Calculations on Ru2CoNi2Al3 in R3m with PET-OMat-S (machine-learned potential) yield an elastic constant C44 of 61.31 GPa, a VRH Poisson's ratio of 0.325, a polycrystalline longitudinal sound velocity of 6.054 km/s, a transverse elastic wave velocity in the polycrystal of 3.080 km/s and a θD from elastic constants of 441.8 K. Calculations on Ta2AlC MAX phase in No. 194 with PET-MAD-S 1.6 (machine-learned potential) yield an elastic constant C44 of 130.4 GPa, a VRH Poisson's ratio of 0.231, a polycrystalline longitudinal sound velocity of 5.011 km/s, a transverse elastic wave velocity in the polycrystal of 2.965 km/s and a θD from elastic constants of 403.1 K. In the lab, Ta2AlC (P63/mmc) shows a Poisson's ratio of 0.2 (211 MAX phase), a longitudinal speed of sound of 5350 m/s, or 5.35 km/s (211 MAX phase), a transverse speed of sound of 3250 m/s (211 MAX phase) and a Debye temperature of 326 K (211 MAX phase, calorimetric).